Calculated properties

* MgPd2(100) surface (space group No. 62), 10.9 Å slab: HISS density of states within about 0.2 eV of the Fermi level 0.204 states/eV per atom
* Mn (space group No. 223): vdW-DF-C09 density of states within about 0.2 eV of the Fermi level 1.669 states/eV per atom
* VRu3, (111) film, about 9 Å thick, with Ir for the outermost Ru: MS-B86bl (remark: doubtful) density of states within about 0.2 eV of the Fermi level 1.036 states/eV per atom
* BaPdGe3 (space group I4mm), (100) surface, 9.1 Å film: HSE (remark: doubtful) density of states within about 0.2 eV of the Fermi level 0.318 states/eV per atom